[r²SCAN] film of NiP on Ge(001): specific interfacial energy = 1.12 J/m^2
[r²SCAN] film of RhSn on ZnS(110): specific interfacial energy = 1.29 J/m^2
[r²SCAN] film of Y5Sn3 on Si(110): specific interfacial energy = 0.25 J/m^2
[r²SCAN] film of ScGa on AlAs(001): specific interfacial energy = -0.53 J/m^2
[r²SCAN] film of TaB on Ge(110): specific interfacial energy = 1.85 J/m^2
[r²SCAN] film of TiN on diamond(110): specific interfacial energy = 3.72 J/m^2
[r²SCAN] film of NiGa on InAlP2(110): specific interfacial energy = 0.92 J/m^2
[r²SCAN] Au on AlN(10-10): specific interfacial energy = 1.89 J/m^2
[r²SCAN] VPt on AlSb(110): specific interfacial energy = 0.38 J/m^2
[r²SCAN] Pb on BeTe(001): specific interfacial energy = 0.40 J/m^2
[r²SCAN] film of Ni4B3 on GaN(10-10): specific interfacial energy = 1.72 J/m^2
[r²SCAN] film of ScB12 on Ge(110): specific interfacial energy = 1.16 J/m^2
[r²SCAN] Ag3Sn on diamond(001): specific interfacial energy = 4.46 J/m^2
[r²SCAN] film of Ag3Sn on β-Ga2O3(001): specific interfacial energy = 1.36 J/m^2
[r²SCAN] TaNi2 on α-Ga2O3(0001): specific interfacial energy = -0.34 J/m^2
[r²SCAN] film of Pd2B on CdTe(110): specific interfacial energy = 0.52 J/m^2
[r²SCAN] film of NiSi on Si(111), with In segregation: specific interfacial energy = 1.23 J/m^2
[r²SCAN] film of InBi on 6H-SiC(0001): specific interfacial energy = 1.81 J/m^2
[r²SCAN] film of IrGa on 6H-SiC(0001): specific interfacial energy = 0.92 J/m^2
[r²SCAN] film of Sr on InGaAs2(110): specific interfacial energy = -2.39 J/m^2
[r²SCAN] film of LaIr5 on GaAs(001): specific interfacial energy = -0.29 J/m^2
[r²SCAN] film of GdSi2 on Si(110), with Sb segregation: specific interfacial energy = 0.58 J/m^2
[r²SCAN] film of Nb on BAs(001): specific interfacial energy = 0.16 J/m^2
[r²SCAN] film of Gd on diamond(111): specific interfacial energy = 1.90 J/m^2
[r²SCAN] ErSi on Si(110), with segregated Sc: specific interfacial energy = 0.49 J/m^2
[r²SCAN] Mo2S3 on Si(110): specific interfacial energy = 0.13 J/m^2
[r²SCAN] film of Ta on BP(001): specific interfacial energy = 0.23 J/m^2
[r²SCAN] Pt3Ga on 4H-SiC(000-1): specific interfacial energy = 0.28 J/m^2
[r²SCAN] film of NiSi on Si(111), with La segregation: specific interfacial energy = 0.71 J/m^2
[r²SCAN] film of CaSi on Si(110), with Ga segregation: specific interfacial energy = 0.58 J/m^2
[r²SCAN] ScNiSi on F-terminated diamond(111): specific interfacial energy = -5.59 J/m^2
[r²SCAN] film of Cu on H-terminated diamond(111): specific interfacial energy = 0.48 J/m^2